HSE06 ΔSCF on r²SCAN+rVV10 geometries gives a surface Al atom (bonded to 5 O; 2.5 Å below the adsorbate-free surface's top heavy atom) beside reacted ZnEt2 (split into C2H5Zn (on O) and C2H5 (on Al)) on clean amorphous Al2O3 surface (surface coverage 0.90 nm⁻²) (remark: its lab check passed, but had no case like this; one small patch, and a learned potential made the glass; its calibration, in a metal, may not carry over; other products may be lower) an Al 2p3/2 BE (vs. E_vac of the adsorbate-free surface, one-point calibration to experiment) of 80.49 eV.